Simulation summary

| Crystal | System | Method | Remark | Result |
|---|---|---|---|---|
| C49-TiSi2(021)/Si(110):Ge_Si, interface site | 2D concentration of 1.19×10¹⁴ atoms per cm² | DFT-r2SCAN | the contact is strongly strained; an idealized interface; this method failed its lab check | segregation energy (from the interior of Si) -0.15 eV; segregation energy (from the interior of C49-TiSi2) -0.38 eV; partition energy (inside C49-TiSi2 less inside Si) 0.23 eV |
| W(111) [Im-3m]/orthorhombic Sr3As4(010) | - | r2SCAN+rVV10 | this method failed a lab check: work of separation | work of separation 2.52 J/m² |
| tetragonal Ba4As2O(001)/rhombohedral LiRhO2(0001) | - | r2SCAN+rVV10 | - | work of separation 1.28 J/m²; shortest distance across 2.41 Å; interface dipole 2.14 eV |
| a-SiO2/largely crystalline HfO2 with a mixed LaO_x–LiO_x layer (50% La, 50% Li) | - | r2SCAN with HSE06's opening | a learned potential made the glass | computed slab gap 4.952 eV |
| HfPd gate electrode on a-HfSiO4 | - | r2SCAN with HSE06 band edges | a learned potential made the glass; doubtful | hole barrier 4.847 eV |
| cubic RuAl(110)/hexagonal Cd(0001) | - | r2SCAN+rVV10 | - | work of separation 2.24 J/m²; shortest distance across 2.69 Å; contact potential 0.97 eV |
| film of Zn on AlP(110) | - | DFT-r2SCAN | - | interface energy 0.89 J/m² |
| tetragonal ZrSiO4(110)/orthorhombic Al4CO4(010) heterointerface | - | r2SCAN+rVV10 with HSE06 band edges | - | valence offset (film less substrate) -0.58 eV; conduction offset (film less substrate) 0.70 eV |
| hexagonal MoTe2(0001)/SiC(111)B [F-43m] | - | r2SCAN+rVV10 | - | work of separation 0.69 J/m²; shortest distance across 2.64 Å; interface dipole -0.67 eV |
| a-Zr0.8Ti0.2O1.22N0.52/GaN interface | - | r2SCAN with hybrid band edges | a learned potential made the glass | hole barrier 0.253 eV |
| tetragonal SmSF(001)/cubic ZnSe(110) | - | r2SCAN+rVV10 | - | work of separation 0.66 J/m²; shortest distance across 2.42 Å; interface dipole -0.27 eV |
| Pm-3m PdCu3(111) on P63/mmc MoSe2(0001) | - | r2SCAN+rVV10 | - | shortest distance across 2.51 Å; interface dipole 0.41 eV |
| I4/mcm Zr2Ni(101) on I-42m Cu2ZnGeSe4(101) | - | r2SCAN+rVV10 | - | shortest distance across 2.29 Å; interface dipole -1.25 eV |
| cubic Si(110)/cubic GaN(110) | - | r2SCAN+rVV10 | - | work of separation 2.73 J/m²; shortest distance across 1.78 Å; interface dipole 0.77 eV |
| trigonal Rb2PtC2(10-10)/tetragonal AlGaAs2(100) [zincblende (110)] heterointerface | - | r2SCAN+rVV10 with HSE06 band edges | - | valence offset (film less substrate) 1.17 eV; conduction offset (film less substrate) 0.90 eV |
| AlAs1−xPx (x = 0.1875)/AlxGa1−xAs (x = 0.3125) heterojunction, pseudomorphic on AlAs(001) | - | HSE06 with spin–orbit coupling | - | electron barrier from the first layer into the second 0.218 eV; hole barrier from the first layer into the second -0.466 eV; computed first layer's gap 1.939 eV; computed second layer's gap 1.691 eV |
| a-Si0.9Mg0.1O1.9/SiGe3 interface | - | DFT-r2SCAN | a learned potential made the glass; this method failed its lab check | insulator density 2.335 g/cm³; insulator's optical permittivity 2.215 |
| Sr-terminated SrHfO3(010)–Na(110) interface | - | r2SCAN+rVV10 with HSE06 band edges | - | electron barrier 1.86 eV |
| Co3W gate electrode on a-HfO2 | - | DFT-r2SCAN | a learned potential made the glass | work function of the parted electrode 4.338 eV; unrelaxed work of separation 2.355 J/m² |
| Al2SiO5(101)–Ir(111) interface | - | r2SCAN+rVV10 with HSE06 band edges | - | electron barrier 3.40 eV |
| amorphous SiO2/largely crystalline HfO2 with an oxide layer of 75% B and 25% Nb | - | r2SCAN with HSE06's opening | a learned potential made the glass | computed slab gap 4.386 eV |
| monoclinic AlGa3N4(010) [wurtzite (11-20)]/trigonal SrSb2O6(10-12) heterointerface | - | r2SCAN+rVV10 with HSE06 band edges | - | valence offset (film less substrate) 2.80 eV; conduction offset (film less substrate) 1.68 eV |
| film of Nb3Ir on H-terminated diamond(100) | - | DFT-r2SCAN | - | interface energy 2.88 J/m² |
| monolayer α-In2Se3 (octahedral In down) on Cu(111) | - | r2SCAN+rVV10 with HSE06 band edges | this method failed a lab check: a barrier's change between two contacts, against spectra | electron barrier -0.468 eV; hole barrier 2.006 eV |